DFT results

Crystal  Case  Theory  Remark  Result
Mg+Si co-substituted rocksalt Al0.75Sc0.25N (cation-site fractions: 4.17% Mg, 4.17% Si)  no applied stress, one SQS realization with cell contents Al32Sc12Si2Mg2N48  r2SCAN+rVV10  -  Si effective coordination number 5.9; mean bond length around Si 1.967 Å; N effective coordination number 5.8; mean bond length around N 2.072 Å
Si/Ce co-doped tetragonal HfO2 (P42/nmc) with 3.12% Si and 3.12% Ce on the cation sites  no applied stress, one SQS realization with cell contents Hf30SiCeO64  r2SCAN+rVV10  the tetragonal cell is distorted, and is tetragonal only on average  Si effective coordination number 4.0; mean bond length around Si 1.663 Å; Hf effective coordination number 6.6; mean bond length around Hf 2.129 Å; Ce effective coordination number 7.5; mean bond length around Ce 2.300 Å